Computed values

crystal & space group & case & method & remark & result \\
\hline
B4PAsSb2 & Pmm2 & neutral phosphorus self-interstitial, 64-site supercell & TASK & doubtful: the moment doesn't fit the electron count, so bands are partly filled on this k-mesh & cell spin magnetic moment 0.510 μB; max. atomic spin moment m_s 0.058 μB \\
Pd5AgZn4 & P4/mmm & (1 0 1) facet, 11.4 Å thick film & DFT (r2SCAN) & - & near-Fermi-level density of states (DOS, window half-width ≈ 0.2 eV) 0.285 states/eV per atom \\
ScGe & C2/c & tin dopant on a germanium site, 1 in every 14 substituted & WC & - & near-Fermi-level density of states (DOS, window half-width ≈ 0.4 eV) 0.527 states/eV per atom \\
ZrTeS4 & - & selenium dopant on a sulfur site (next to 2 Te and 1 Zr) in a sheet, 1 in every 48 substituted & DFT (r2SCAN) & doubtful: the cells may differ in a second way, such as a distortion that only some of them made, so their differences needn't come from the stated change & unit cell dimension a 3.760 Å; b-axis length 6.602 Å; height difference Δz between the highest and lowest atoms 3.195 Å; ⟨d_NN⟩ (dopant site, 3-fold coordination) 2.757 Å; ΔA_atom/A_atom 0.640 % \\
ordered In2Al0.5Ga1.5NAs3 & Cm & - & hybrid DFT (HSE06) & doubtful: it includes the strain energy of another functional's geometry & formation energy -0.3 eV per atom \\
ZrAgZnSn & Pmmm & neutral vacant zirconium site, relative to the pure elements, supercell of 32 atoms & PET-OMat-S (machine-learned potential) & - & defect formation energy 2.1 eV \\
Mg3Au2Zn & P4/mmm & neutral Au vacancy, 24-atom cell & DFT (r2SCAN) & - & average displacement of first-nearest-neighbor atoms away from the defect site -0.022 Å; maximum atomic displacement in the host lattice 0.087 Å \\
CaPtSi & P213 & - & BEEF-vdW & - & formation energy -0.9 eV per atom \\
Ga2AlPAs2 & Imm2 & - & DFT (PBEsol) & doubtful & low-frequency dielectric constant 14 \\
Ra2YMoO6 & Fm-3m & (110) surface, 11.9 Å film & DFT (PBEsol) & - & near-Fermi-level density of states (DOS, window half-width ≈ 0.2 eV) 0.511 states/eV per atom \\
SrRu2GeP & I4mm & neutral interstitial oxygen, 25-site supercell & TM & - & near-Fermi-level density of states (DOS, window half-width ≈ 0.4 eV) 0.383 states/eV per atom \\
TiTaW2 & Imm2 & (0 1 0) facet, 6.8 Å thick film & DFT (PBEsol) & - & work function Φ 4.8 eV \\
Y3PtIn3Sn2 & P-62m & (10-10) facet, 13.0 Å thick film & optPBE-vdW & - & theoretical band-gap energy 0.0 eV \\
ScCrS3 & R-3 & neutral Sc-on-Cr antisite, 30-atom cell & mBEEF & - & cell spin magnetic moment 15 μB; max. atomic spin moment m_s 3.033 μB \\
Ag3Ga2 & R-3 & - & PET-MAD-S 1.6 (machine-learned potential) & - & formation energy 0.1 eV per atom \\
Cs2OsCl5Br & I4mm & (1 0 0) facet, 3.6 Å thick film & HSE12s & - & magnetic moment per atom 0.2 μB/atom \\
Sr3Ti2O6 & I4/mmm & (101) surface, 7.6 Å film & hybrid DFT (HSE06) & - & theoretical band-gap energy 0.0 eV \\
CaLa2ThN4 & I4/mmm & cerium dopant on a thorium site, 1 in every 4 substituted & hybrid DFT (HSE06) & doubtful: it includes the strain energy of another functional's geometry & substitutional energy 0.3 eV \\
LaCoPoO6 & P312 & (11-20) surface, 10.4 Å film & DFT (r2SCAN) & - & max. atomic spin moment m_s 1.246 μB \\
Sr2AuZn3 & Imm2 & - & DFT (r2SCAN) & - & volume 25 Å^3/atom \\
HfRh2Zn & Fm-3m & neutral Rh-on-Hf antisite, 32-atom cell & hybrid DFT (HSE06) & - & near-Fermi-level density of states (DOS, window half-width ≈ 0.4 eV) 0.237 states/eV per atom \\
ordered Mg0.75Zn0.25O & C2/c & indium dopant on a magnesium site (site 2 of 2), 1 in every 12 substituted & r2SCAN+D3(BJ)-ATM & - & theoretical max. energy gap near E_F 3.141 eV; theoretical ε(lowest unoccupied) − ε(highest occupied) 0.000 eV \\
elpasolite Cs2NaBiF6 & Fm-3m & neutral H interstitial, 30-atom cell, from the pure elements & DFT-LDA & doubtful: it includes the strain energy of another functional's geometry & defect formation energy 1.6 eV \\
ZrTi2Te6 & P-31m & free-standing 2D crystal, 1-layer & rev-vdW-DF2 & - & work function Φ 5.0 eV \\
MgLa2Ga2 & P4/mbm & zinc dopant on a gallium site, 1 in every 12 substituted & DFT (PBEsol) & - & substitutional energy 0.7 eV \\
Hf4TiCrC4 & C2/m & neutral interstitial nitrogen, 30-site supercell & r2SCAN+SOC & - & near-Fermi-level density of states (DOS, window half-width ≈ 0.4 eV) 0.439 states/eV per atom \\
MoGaO4 & I41md & neutral Mo-on-Ga antisite, 36-atom cell & DFT (r2SCAN) & - & average displacement of first-nearest-neighbor atoms away from the defect site -0.003 Å; maximum atomic displacement in the host lattice 0.199 Å \\
InAl5As6 & P1 & neutral vacant aluminum site (site 3 of 3), relative to the pure elements, supercell of 36 atoms & SevenNet-0 (machine-learned potential) & - & defect formation energy 2.3 eV \\
ordered Mg0.8Zn0.2Y & P4/mmm & - & DFT-LDA & - & theoretical band-gap energy 0.0 eV \\
Sr2AgAl & P21/m & (0 1 0) facet, 9.3 Å thick film & DFT (PBEsol) & - & near-Fermi-level density of states (DOS, window half-width ≈ 0.2 eV) 0.834 states/eV per atom \\
GaAlSb2 & C222 & Se substituting for Sb, 1 in 16 & PET-OMat-S (machine-learned potential) & doubtful: it relaxed to a cell whose proportions differ from the given one's by over 8% & substitutional energy -0.5 eV \\
MnFeSi2 & P4/mmm & ruthenium dopant on an iron site, 1 in every 8 substituted & r2SCAN+rVV10 & - & substitutional energy -0.4 eV \\